Simulation summary

With RPBE, we obtain for InSc2AlN4 (space group P-4m2) (-2.25% uniaxial strain along [100]) a theoretical min. direct gap of 1.700 eV.

Calculations on ordered In0.75Al0.25As (space group Pmm2) with LDA yield a theoretical min. direct gap of 0.231 eV.

With GGA-PBE, we obtain for MgZn4CdO6 (space group P3m1) a theoretical min. direct gap of 0.432 eV.

Calculations on rock-salt ZnO (space group Fm-3m) (+2% uniaxial strain along [110]) with GGA-PBEsol yield a theoretical min. direct gap of 2.039 eV. In the lab, unstrained ZnO (hexagonal, P63mc) shows a band gap of 3.3 eV.

With HSE06@PBE, we obtain for Li7SbO6 (space group R3) a theoretical min. direct gap of 5.588 eV.

With HSE06@PBE, we obtain for La3YAl4O12 (space group Im-3m) (at 12 GPa) a theoretical min. direct gap of 5.263 eV.

With HSE, we obtain for a sheet of HfSe2 (+1% biaxial strain in its plane) a theoretical min. direct gap of 2.278 eV.

Calculations on In4Te2SeS (space group P3m1) with B3LYP (remark: doubtful: the step to a band edge, which was taken from another method's bands, may not hold here) yield a theoretical min. direct gap of 1.014 eV.

With HSE06@PBE, we obtain for Cs2Cd2Cl3Br3 (space group Pmm2) a theoretical min. direct gap of 2.169 eV.

With RPBE+D3, we obtain for SnGeSSe3 (space group P3m1) (-2.4% biaxial strain in the (0001) plane) (remark: doubtful: the gap is so narrow that the bands may be crossed or inverted) a theoretical min. direct gap of 0.575 eV.

Calculations on AgLi3Se2 (space group R-3m) with GGA-PBEsol yield a theoretical min. direct gap of 1.432 eV.

Calculations on Al6PAs3Sb2 (space group Pmm2) with GGA-PBE yield a theoretical min. direct gap of 0.849 eV.